Calculated properties

GaAlAsSb (Pmm2), (100) surface, 14.6 Å film by DFT-HSE06 -> calculated VBM–CBM gap 1.04 eV